GGA-PBEsol gives MnPd<sub>2</sub>Au (space group P4/mmm) an elastic constant C<sub>13</sub> of 153.5 GPa, an elastic constant C<sub>33</sub> of 247.4 GPa, an elastic constant C<sub>44</sub> of 103.4 GPa, a largest single-site spin moment (m<sub>max</sub>) of 3.988 μB and a Poisson's ratio (Voigt–Reuss–Hill average) of 0.318.

GGA-PBEsol gives Sr<sub>2</sub>RhZn (space group R3m) an elastic constant C<sub>13</sub> of 9.87 GPa, an elastic constant C<sub>33</sub> of 26.71 GPa, an elastic constant C<sub>44</sub> of 5.12 GPa, a Poisson's ratio (Voigt–Reuss–Hill average) of 0.326, a longitudinal acoustic velocity (polycrystalline average) of 2.956 km s⁻¹ and a speed of sound (shear waves, polycrystal) of 1.502 km s⁻¹.

GGA-PBEsol gives CaAg<sub>2</sub>Ga (space group R-3m) an elastic constant C<sub>13</sub> of 28.63 GPa, an elastic constant C<sub>33</sub> of 31.91 GPa, an elastic constant C<sub>44</sub> of 21.41 GPa, a Poisson's ratio (Voigt–Reuss–Hill average) of 0.272, a longitudinal acoustic velocity (polycrystalline average) of 3.417 km s⁻¹ and a speed of sound (shear waves, polycrystal) of 1.913 km s⁻¹.

GGA-PBEsol gives Mg<sub>2</sub>Cd<sub>3</sub>STe<sub>4</sub> (space group R3m) an elastic constant C<sub>13</sub> of 28.15 GPa, an elastic constant C<sub>33</sub> of 68.37 GPa, an elastic constant C<sub>44</sub> of 11.35 GPa, a Poisson's ratio (Voigt–Reuss–Hill average) of 0.351, a longitudinal acoustic velocity (polycrystalline average) of 3.491 km s⁻¹ and a speed of sound (shear waves, polycrystal) of 1.671 km s⁻¹.

GGA-PBEsol predicts that Al4NP3 (space group R3m) has an elastic constant C<sub>13</sub> of 56.89 GPa, an elastic constant C<sub>33</sub> of 212.6 GPa, an elastic constant C<sub>44</sub> of 40.55 GPa, a Poisson's ratio (Voigt–Reuss–Hill average) of 0.303, an empirically predicted hardness H<sub>V</sub> of 6.664 GPa and a longitudinal acoustic velocity (polycrystalline average) of 7.896 km s⁻¹.

GGA-PBEsol predicts that Ga2AlB5N8 (space group R3m) has an elastic constant C<sub>13</sub> of 105.6 GPa, an elastic constant C<sub>33</sub> of 755.7 GPa, an elastic constant C<sub>44</sub> of 137.8 GPa, a Poisson's ratio (Voigt–Reuss–Hill average) of 0.241 and an empirically predicted hardness H<sub>V</sub> of 25.86 GPa.

GGA-PBEsol predicts that V2MoPd (space group P4/mmm) has an elastic constant C<sub>13</sub> of 158.8 GPa, an elastic constant C<sub>33</sub> of 320.3 GPa, an elastic constant C<sub>44</sub> of 73.60 GPa, a Poisson's ratio (Voigt–Reuss–Hill average) of 0.351, a longitudinal acoustic velocity (polycrystalline average) of 5.925 km s⁻¹ and a speed of sound (shear waves, polycrystal) of 2.842 km s⁻¹.

LDA predicts that SrAuAg<sub>2</sub> (space group R3m) has an elastic constant C<sub>13</sub> of 30.80 GPa, an elastic constant C<sub>33</sub> of 77.39 GPa, an elastic constant C<sub>44</sub> of 22.30 GPa, a Poisson's ratio (Voigt–Reuss–Hill average) of 0.310, a longitudinal acoustic velocity (polycrystalline average) of 3.310 km s⁻¹ and a speed of sound (shear waves, polycrystal) of 1.736 km s⁻¹.

GGA-PBEsol gives Co3Pd (space group P63/mmc) an elastic constant C<sub>13</sub> of 136.6 GPa, an elastic constant C<sub>33</sub> of 426.7 GPa, an elastic constant C<sub>44</sub> of 99.35 GPa, a largest single-site spin moment (m<sub>max</sub>) of 1.798 μB, a Poisson's ratio (Voigt–Reuss–Hill average) of 0.312 and a longitudinal acoustic velocity (polycrystalline average) of 5.894 km s⁻¹.

GGA-PBEsol predicts that Mn<sub>2</sub>Ga<sub>3</sub> (space group P4/m) has an elastic constant C<sub>13</sub> of 91.57 GPa, an elastic constant C<sub>33</sub> of 182.1 GPa, an elastic constant C<sub>44</sub> of 74.46 GPa, a largest single-site spin moment (m<sub>max</sub>) of 2.465 μB, a Poisson's ratio (Voigt–Reuss–Hill average) of 0.292 and a longitudinal acoustic velocity (polycrystalline average) of 5.151 km s⁻¹.

GGA-PBEsol predicts that CaCu<sub>2</sub>GeSe<sub>4</sub> (space group I-42m) has an elastic constant C<sub>13</sub> of 51.04 GPa, an elastic constant C<sub>33</sub> of 50.09 GPa, an elastic constant C<sub>44</sub> of 9.15 GPa, a Poisson's ratio (Voigt–Reuss–Hill average) of 0.418 and a longitudinal acoustic velocity (polycrystalline average) of 3.723 km s⁻¹.

GGA-PBEsol gives Sc<sub>4</sub>NbCo<sub>5</sub> (space group P4/mmm) an elastic constant C<sub>13</sub> of 86.41 GPa, an elastic constant C<sub>33</sub> of 215.6 GPa, an elastic constant C<sub>44</sub> of 55.42 GPa, a largest single-site spin moment (m<sub>max</sub>) of 0.550 μB, a Poisson's ratio (Voigt–Reuss–Hill average) of 0.310 and a longitudinal acoustic velocity (polycrystalline average) of 5.679 km s⁻¹.

GGA-PBEsol gives ScIn<sub>2</sub>N<sub>3</sub> (space group P-3m1) an elastic constant C<sub>13</sub> of 99.57 GPa, an elastic constant C<sub>33</sub> of 354.8 GPa, an elastic constant C<sub>44</sub> of 91.88 GPa, a Poisson's ratio (Voigt–Reuss–Hill average) of 0.257, a longitudinal acoustic velocity (polycrystalline average) of 6.812 km s⁻¹ and a speed of sound (shear waves, polycrystal) of 3.894 km s⁻¹.

rVV10 gives HfZr<sub>2</sub>S<sub>3</sub>Se<sub>3</sub> (space group R3) an elastic constant C<sub>13</sub> of 11.44 GPa, an elastic constant C<sub>33</sub> of 42.90 GPa, an elastic constant C<sub>44</sub> of 10.28 GPa and a Poisson's ratio (Voigt–Reuss–Hill average) of 0.241.

GGA-PBEsol predicts that MnNi<sub>2</sub>Ga<sub>3</sub> (space group P4/mmm) has an elastic constant C<sub>13</sub> of 151.5 GPa, an elastic constant C<sub>33</sub> of 188.0 GPa, an elastic constant C<sub>44</sub> of 99.13 GPa, a largest single-site spin moment (m<sub>max</sub>) of 2.243 μB, a Poisson's ratio (Voigt–Reuss–Hill average) of 0.331 and a longitudinal acoustic velocity (polycrystalline average) of 5.380 km s⁻¹.

GGA-PBEsol gives LaRu (space group P6<sub>3</sub>/mmc) an elastic constant C<sub>13</sub> of 66.86 GPa, an elastic constant C<sub>33</sub> of 212.3 GPa, an elastic constant C<sub>44</sub> of 17.69 GPa, a Poisson's ratio (Voigt–Reuss–Hill average) of 0.385, a longitudinal acoustic velocity (polycrystalline average) of 3.908 km s⁻¹ and a speed of sound (shear waves, polycrystal) of 1.690 km s⁻¹.